At the PBEsol ΔSCF on r2SCAN+rVV10 geometries level, a surface O atom (bonded to 2 Al, and to C of the adsorbate; 1.9 Å below the adsorbate-free surface's top heavy atom) beside intact adsorbed CF2 on non-crystalline Al2O3 carrying 7.2 OH per nm² of surface (at a coverage of 0.90/nm²) (remark: its lab check passed, but had no case like this; one small patch, and a learned potential made the glass; the surface is metastable, as it has a lower form; at best metastable, as a reacted form is lower; a bond of the surface opens) shows a core-level O 1s binding energy (from the vacuum level of the adsorbate-free surface, calibrated to one measured line) of 537.35 eV and a core-level O 1s binding-energy shift (relative to the substrate's own line) of 1.31 eV.

At the r2SCAN ΔSCF on r2SCAN+rVV10 geometries level, a surface O atom (bonded to Si, and to Hf of the adsorbate; 0.4 Å below the adsorbate-free surface's top heavy atom) beside the adsorbed product of the step O-Hf(C5H5)(NMe2)2* + NH3 → O-Hf(C5H5)(NH2)(NMe2)* + HNMe2 (earlier: HfCp(NMe2)3 binds at O-H and loses NMe2 as HNMe2) on silanol-terminated SiO2 (α-cristobalite, (101) face) with 4.9 single ≡Si–OH sites per nm² (at a coverage of 0.61/nm²) (remark: its lab check passed, but had no case like this; the product may have lower forms) shows a core-level O 1s binding energy (from the vacuum level of the adsorbate-free surface, calibrated to one measured line) of 536.75 eV, a core-level O 1s binding-energy shift (relative to the substrate's own line) of -1.22 eV, an initial-state part of the O 1s shift (relative to the substrate's own line) of -0.51 eV and a final-state (screening) part of the O 1s shift (relative to the substrate's own line) of -0.71 eV.